DFT results

Crystal & Space group & Functional & Result & measured \\
\hline
β-Mn2V2O7 & C2/m & r²SCAN & crystal density 3.94 g/cm^3; ΔE vs. competing phases -14 meV per atom; atomization energy per atom 5.67 eV/atom & density 3.79 g/cm³ (thortveitite type, pycnometry) \\
Fe$_2$MnSi & P4/mmm & r²SCAN & crystal density 6.94 g/cm^3; ΔE vs. competing phases 40 meV per atom; atomization energy per atom 4.53 eV/atom; Fermi-level density of states 0.30 per eV per atom & - \\